{"formula": "V_O–N complex near the a-HfO2/a-InGa3Zn2O8 interface", "case": "1.4 Å into the amorphous InGa3Zn2O8 from interface 1", "xc": "DFT-HSE06", "remark": "one site in one model; a metastable level; the glass itself may hold the carrier; this method missed its lab check", "transition level above valence band of amorphous InGa3Zn2O8 (0/-1) [eV]": 2.01}
{"formula": "Cu replacing Ga near the interface of an amorphous Al2O3 layer on amorphous InGa3Zn2O8", "case": "0.4 Å into the amorphous InGa3Zn2O8 from interface 1, at a site bonded to 4 O", "xc": "DFT-HSE06", "remark": "one site in one model; a metastable level; includes a wider rearrangement of the stack; not converged with the cell's size; its depth differs with its charge", "transition level above valence band of amorphous InGa3Zn2O8 (+3/0) [eV]": 1.02, "transition level above valence band of amorphous InGa3Zn2O8 (+2/+1) [eV]": 1.71, "transition level below conduction band of amorphous InGa3Zn2O8 (+2/+1) [eV]": 1.15, "transition level above valence band of amorphous Al2O3 (+2/+1) [eV]": 1.45, "transition level below conduction band of amorphous Al2O3 (+2/+1) [eV]": 3.99}